Calculated properties

Calculations on Sc₂AlBP₄ (No. 8) with PET-OMat-S (machine-learned potential) yield an elastic Debye temperature of 407.0 K.